Calculated properties

| formula | symmetry | case | method | result |
|---|---|---|---|---|
| Ir7Ni3 | C2/m, No. 12 | ε_biax = +1.5% in the (001) plane | BEEF-vdW | electronic density of states near the Fermi level (within about 0.2 eV) 1.458 states/eV per atom; spin polarisation of the electronic states near the Fermi level 1.27 %; largest local spin magnetic moment μ_spin 0.470 Bohr magnetons |
| HgTeSe2 | C2/m, No. 12 | - | rev-vdW-DF2 | GH 16.83 GPa; modulus of elasticity (Hill average) 43.10 GPa; VRH Poisson's ratio 0.281; harmonic mean of the directional hole effective masses 0.400 m0 |